Calculated properties

According to G0W0@ωB97X-D3(BJ)//ωB97X-D3(BJ), gaseous Te(NMe2) (name: (dimethylamido)tellurium) (remark: not checked against measurements) has a binding energy of occupied level 1 (counted from the highest, with levels of like energy grouped) of 7.7 eV, a binding energy of occupied level 2 (counted from the highest, with levels of like energy grouped) of 7.8 eV, a binding energy of occupied level 3 (counted from the highest, with levels of like energy grouped) of 8.0 eV, a binding energy of occupied level 4 (counted from the highest, with levels of like energy grouped) of 9.2 eV, a binding energy of occupied level 5 (counted from the highest, with levels of like energy grouped) of 10.4 eV and a binding energy of occupied level 6 (counted from the highest, with levels of like energy grouped) of 12.1 eV.
At the r2SCAN+rVV10 level, a 5-atom Au cluster on Si(111), with one CH3 on each top Si atom (remark: this method missed its lab check; reactions weren't searched for, so a lower one may exist) shows an energy of a form that breaks surface bonds, relative to the lowest intact form of -2.28 eV.
According to r2SCAN+rVV10, a gain peak (mostly the rock of CH3 bonded to N) in the infrared difference spectrum (after less before, reacting groups only, field normal to the surface, 20 cm-1 line width) of the step SiMe3(NMe2) → SiMe3* + NMe2* on Mo(110), with half a layer of O in threefold hollows (2×1) (1.1 nm² cell) (remark: not checked against measurements; the product may have lower forms) has an infrared intensity gained (per cell, as that of one line of the same height) of 2.1 km/mol.
At the r2SCAN on an unrelaxed geometry taken from a crystal level, gaseous Ti(C9H20N3)2Cl2 (C9H20N3 has SMILES CCN=C([N-]C(C)(C)C)N(C)C) (from the crystal with space group P21/c, 4 formula units per primitive cell, hypothetical packing copied from the Zr analogue, an ordered model of a disordered crystal) shows an energy of the S = 1 state relative to the S = 0 state of 194 kJ/mol.
According to hybrid DFT (HSE06), a Se dopant on an O site in baddeleyite (zirconia) (charge +1, spin 1/2, on the O site with 3 Zr at a mean 2.09 Å, about C1 symmetry, nucleus: O with 3 Zr at 2.09 to 2.18 Å, 3.04 Å from the atom with the most spin) (remark: this charge is never the stable one) has an isotropic ¹⁷O hyperfine coupling a of -7.00 MHz, an axial ¹⁷O hyperfine coupling b (A∥ = a + 2b) of -3.91 MHz, a quadrupole coupling eQVzz/h of ¹⁷O of 1.63 MHz, a field-gradient asymmetry η of 0.34, a net spin on the atom (in its Voronoi cell) of 0.028 electrons and a net s spin on the atom (in its PAW sphere) of 0.001 electrons.
At the PW6B95-D3(BJ)//ωB97X-D3(BJ) level, the protolytic ligand substitution of MoF5(g) with (CH3)3CNH2(g) that produces Mo((CH3)3CNH)F4(g) and releases HF(g) (remark: the same calculation in ωB97M-V missed its lab check on transition metals' reaction enthalpies) shows a reaction enthalpy at 298 K of -49.0 kJ/mol.
According to DFT (r2SCAN), Al substituting for Hf at the (011) twin boundary in monoclinic HfO2 (substituting on the most open Hf site, charge -1, one solute atom per 1.13 nm²) (remark: not checked against measurements; no finite-size charge correction; the two grains differ in potential) has a segregation energy from a substitutional site in bulk HfO2 (negative if bound) of -1.46 eV.
At the optB88-vdW//rev-vdW-DF2 level, the reaction cyclo[CH2CH2CHCHCH]* → CpH* + H* on Al/Cu-terminated θ-CuAl2(101) (remark: not checked against measurements) shows a reaction energy (each species adsorbed separately) of 0.42 eV.
At the r2SCAN+rVV10 with HSE06 band edges level, Pt on Al's site in GaAlSb2 (P-4m2) (an ordered alloy, in the growth that favours it most, with chemical potentials relative to the elements of -1.91 eV for Pt and -0.48 eV for Al) (remark: not checked against measurements) shows a formation energy with Fermi level at valence band top (charge -1) of 3.46 eV and a formation energy with Fermi level at valence band top (charge -2) of 4.48 eV.
According to HSE06 on r2SCAN geometries, an O atom (bonded to 2 In and 1 Ga at 1.88 to 2.28 Å) in amorphous multicomponent oxide with In, Ga and Zn cations in a mole ratio of 3:2:1 (defect-free, quenched sample 5) (remark: such values missed their lab check; a learned potential made the glass) has a quadrupole coupling C_Q of ¹⁷O of 5.64 MHz.
According to LAK on r2SCAN geometries, Se-doped GaAlAs2 (P-4m2, 1.56% of As sites substituted, 3.4×10²⁰ cm⁻³) (ordered alloy, periodic array of neutral dopants, at the undoped r2SCAN lattice, no spin-orbit coupling) (remark: not checked against measurements; the sampled k-points may miss some valleys) has a Fermi level above the conduction band edge (undoped host with as many electrons in jellium) of 0.313 eV.
At the r2SCAN+rVV10 level, a PtSSe/SnS2 stack with the upper layer slid 5/6 of the long diagonal away from AbC CaB stacking, PtSSe uppermost in S-Pt-Se order from the bottom (sites lettered from the bottom, anions in capitals, strained to a common lattice, AbC AbC is at 1/3) (remark: not checked against measurements) shows an energy relative to AbC AbC stacking of 58.78 meV per unit cell, an interlayer spacing between the facing atomic planes of 3.410 Å and an electrostatic potential step (vacuum above minus below) of 657.8 mV.